Compound	Theory	Remark	Result
Ru monomer on Cu(111) with a quarter of the first-layer atoms replaced by Ir	r²SCAN+rVV10	the added element's arrangement is assumed	nearest-neighbor Ir distance at the lowest-energy site 2.36 angstrom; adsorption height at the most stable site, measured from the clean surface's topmost atom 1.89 angstrom; Bader charge in the most favourable adsorption site 0.22 e; adatom local spin magnetic moment, magnitude, by Hirshfeld analysis at the energetically most favourable site 2.59 Bohr magnetons
single Ir adatom at an A-type step on Ir(111) with Cu in every other edge site	r²SCAN+rVV10	the added element's arrangement is assumed	shortest distance to an Ir atom at the bottom of the step 2.51 angstrom; q<sub>Bader</sub> at the step foot -0.12 e; magnitude of the Hirshfeld spin moment at the step's foot 0.48 Bohr magnetons
single ruthenium adatom on a pseudomorphic iridium monolayer on ruthenium (0001)	r²SCAN+rVV10	functionals disagree on its spin; the added element's arrangement is assumed	closest Ir separation at the diffusion saddle point (lowest-barrier hop) 2.43 angstrom; vertical distance above the clean surface's outermost atom at the saddle of the minimum-barrier hop 1.97 angstrom; q<sub>Bader</sub>(TS), lowest-barrier hop 0.35 e; adatom spin moment magnitude (Hirshfeld) at the lowest-barrier hopping saddle point 2.48 Bohr magnetons
a single Cu adatom on Ta(110) with Ir in a quarter of its top layer	r²SCAN+rVV10	the added element's arrangement is assumed	nearest-neighbor Ir distance at the lowest-energy site 2.49 angstrom; adsorption height at the most stable site, measured from the clean surface's topmost atom 1.69 angstrom; Bader charge in the most favourable adsorption site -0.30 e; adatom local spin magnetic moment, magnitude, by Hirshfeld analysis at the energetically most favourable site 0.00 Bohr magnetons